Calculated properties

[HSE06 ΔSCF on r2SCAN+rVV10 geometries] pristine (0001) facet of β-phase Si3N4, surface Si atom (bonded to 3 N, and to Cl of the adsorbate; 0.4 Å below the adsorbate-free surface's top heavy atom; one of 3 alike) beside intact adsorbed BCl3, surface coverage 0.67 nm⁻² (remark: its lab check passed, but had no case like this; the surface is metastable, as it has a lower form; at best metastable, as a reacted form is lower): core-level Si 2p3/2 binding energy (from the vacuum level of the adsorbate-free surface, calibrated to one measured line) = 107.66 eV, core-level Si 2p3/2 binding-energy shift (relative to the substrate's own line) = 0.85 eV
[PBEsol ΔSCF on r2SCAN+rVV10 geometries] clean (0001) surface of cobalt, surface Co atom (bonded to 9 Co, and to Si of the adsorbate; level with the adsorbate-free surface's top heavy atom; one of 3 alike) beside reacted SiH2I2 (split into SiH (on Co), H (on Co) and 2 × I (on Co)), surface coverage 1.19 nm⁻² (remark: its lab check passed, but had no case like this; other products may be lower; about the mean of a spin-split line): core-level Co 2p3/2 binding-energy shift (relative to the substrate's own line) = -0.15 eV
[r2SCAN on r2SCAN+rVV10 geometries] clean (111) surface of platinum, C atom (in C3H9Si; bonded to 3 H and Si; one of 3 alike) of the adsorbed product of the step SiMe3(NMe2) → SiMe3* + NMe2*, surface coverage 0.94 nm⁻² (remark: the program warned about the relaxation's electronic state; the product may have lower forms): Bader charge of C (ground state) = -0.75 e, Bader charge of C (with the core hole, counting its charge) = -1.41 e, adsorbate's gain of Bader electrons with the core hole (which overstates the charge transfer) = 0.46
[harmonic transition-state theory on RPBE//rev-vdW-DF2] reaction Mo(N(CH3)2)4* + H* → Mo(N(CH3)2)3* + HN(CH3)2* on Si-terminated Mo3Si(110) (remark: the program warned about an electronic state; only an estimate, as no saddle converged): log10 of the backward rate constant in s⁻¹ (300 °C, per site at unit coverages) = -11.0
[r2SCAN] polar orthorhombic Hf0.5Zr0.5O2 with Ti substituting for 18.8% of the cations, fully relaxed, single Hf13Zr13Ti6O64 SQS (remark: not checked against measurements; uncertain, as one strain is very soft): Hill bulk modulus = 129 GPa, Hill shear modulus = 85 GPa
[r2SCAN ΔSCF on r2SCAN+rVV10 geometries] non-crystalline InGaZnO4 carrying 6.9 OH per nm² of surface, surface In atom (bonded to 5 O, and to O of the adsorbate; 1.2 Å below the adsorbate-free surface's top heavy atom) beside the adsorbed product of the step O-ZrCl3* + H2O → O-ZrCl2(OH)* + HCl (earlier: ZrCl4 binds at O-H and loses Cl as HCl), surface coverage 0.86 nm⁻² (remark: its lab check passed, but had no case like this; one small patch, and a learned potential made the glass; the surface is metastable, as it has a lower form; the product may have lower forms): core-level In 3d5/2 binding-energy shift (relative to the substrate's own line) = 0.20 eV, initial-state part of the In 3d5/2 shift (relative to the substrate's own line) = -0.12 eV, final-state (screening) part of the In 3d5/2 shift (relative to the substrate's own line) = 0.32 eV
[LC-ωPBE-D3(BJ)/SMD//B3LYP-D4] H3PO4-aided aqueous reaction of water with the SiO2 model cluster SiF3-OSiH3 that breaks the Si–O bond, 3 additional explicit water molecules, 1 M etchant, associative mechanism (remark: this method missed its lab check; in ωB97M-V/SMD it lies below a neighboring minimum, so is no barrier from that side): Gibbs energy of the second transition state relative to the separated reactants (H transfer, 25 °C) = 11.3 kJ/mol, Gibbs energy of the third transition state relative to the separated reactants (H transfer, 25 °C) = 19.4 kJ/mol
[PBEsol] AlN (aluminum nitride) (P6_3mc, no. 186), ordered alloy with cadmium at a site fraction x = 1/8 on the aluminum sublattice, WZ structure, P3m1 Al7CdN8 cell, charge state q = 0, (10-10)[-12-10] shear loading, other σij = 0 (remark: not checked against measurements; the magnetic moment jumps along the path; earlier instabilities weren't tested): ideal shear strength (first peak of the true stress) = 13.4 GPa, engineering shear strain at the peak stress = 22.3 %, change in the ideal shear strength from the pure host's = -20.0 %
[PBEsol + non-self-consistent spin-orbit coupling on rescaled r2SCAN geometries] MoP (P-6m2), free-standing 1.12 nm thick (10-10) film, 8 atomic layers, unlike faces with the top one P-terminated, 300 K, current along [1-210] (remark: not checked against measurements): ballistic conductance per width (Fermi level shifted by -0.2 eV) = 8.11 G₀/nm, ballistic conductance per width (Fermi level shifted by -0.1 eV) = 7.95 G₀/nm, ballistic conductance per width (Fermi level shifted by +0.1 eV) = 7.56 G₀/nm, ballistic conductance per width (Fermi level shifted by +0.2 eV) = 7.07 G₀/nm
[r2SCAN] beta-gallium oxide, Te_O defect, at the O site with 4 Ga neighbors (average distance 2.01 Å), spin moment 0 μB in the +6 charge state and 1 μB in the +5 charge state, with the +5 charge state in a metastable structure (remark: it has rearranged away from the named sites; the same atoms are lower as another defect; one charge is never the lowest (negative U); an unsure charge correction): mass-weighted displacement ΔQ between the charge states (+6/+5) = 4.49 amu^½ Å, largest displacement of an atom between the charge states (+6/+5) = 0.59 Å
[rev-vdW-DF2] reaction Ru(acac)2(CO)2* → Ru(acac)2(CO)* + CO* on Ru(0001) precovered with 5.7 NH per nm², 1.59 nm² cell, acac: acetylacetonate (remark: this method missed its lab check on clean surfaces' barriers): activation barrier from the adsorbed reactant = 0.11 eV, energy of the transition state less that on the clean surface, both relative to the gas = 0.71 eV
[scalar-relativistic r2SCAN] isolated neutral Mg–As diatomic system, ΔE = E_pair − ΣE_atom, lowest electronic state identified (remark: not checked against measurements): interaction energy (0.5 Å apart) = 799.4 eV, interaction energy (0.6 Å apart) = 470.0 eV, interaction energy (0.7 Å apart) = 276.1 eV, interaction energy (0.8 Å apart) = 163.9 eV, interaction energy (0.9 Å apart) = 101.1 eV, interaction energy (1 Å apart) = 65.19 eV
[HISS] a regular Al-O bond near the interface of amorphous Al2O3 on amorphous SiO2, 0.6 Å into the amorphous Al2O3 from interface 1, total charge 0, reaction: Al-O + H2O → Al-OH + H-O (remark: one path at one site in one model; the bonds that change differ from those named; an end point may not be fully relaxed; not checked against measurements): energy of the initial state relative to the neutral site alone and H2O in the gas = -1.12 eV
[HSE06-D3(BJ)//r2SCAN+rVV10] non-crystalline HfO2 with 6.7 surface OH groups per square nanometer, reaction Hf(NMe2)4 → HfC8H24N4(H)* (in which the surface's O-H bond parts, with what it took from the surface in brackets; Hf(NMe2)4 = tetrakis(dimethylamido)hafnium) at a full inhibitor layer of aniline (bound by aniline + OH* → C6H6N* + H2O; 4.2 per nm²), lateral cell area: 1.19 nm² (remark: not checked against measurements; a product has no bond to the surface, and might desorb; one patch of a glass that a learned potential made): reaction energy (from the separated reactants to the adsorbed products) = -0.45 eV
[HSE06] HfZrO4 (Pc), vacancy of O next to a vacancy of O, polar orthorhombic phase, Hf and Zr in alternate (001) planes, charge -1, spin 1/2, on the O site with 2 Hf and 2 Zr at a mean 2.19 Å and the O site with 2 Hf and 2 Zr at a mean 2.19 Å, about C1 symmetry, nucleus: Zr with 5 O at 2.12 to 2.28 Å, with the most spin (remark: hardly checked against measurements for such a metal; this charge is never the stable one; much of the isotropic part may be the PAW potential's error; the isotropic part is numerically unsure by about 3 MHz; the orbital term is left out, and may be large; the isotropic part lacks core polarization): isotropic ⁹¹Zr hyperfine coupling a = 41.3 MHz
[r2SCAN] Cl at the Mo/SiO2 coincidence phase boundary, (110) plane of Mo against the O-terminated (0001) plane of α-quartz SiO2, optimal segregation site, A = 1.19 nm² per solute, coincidence lattice of 17:6 surface meshes, azimuthal rotation 4.7°, SiO2 strained by -0.9% and -4.3% (remark: an idealized interface, with no sites tried inside the SiO2; the partner has distorted): shortest Cl-Mo distance from the solute = 2.43 Å, shortest Cl-O distance from the solute = 2.74 Å, shortest Cl-Si distance from the solute = 3.10 Å, Bader charge of the Cl solute = -0.58 e, Voronoi volume of the Cl solute = 16.8 Å³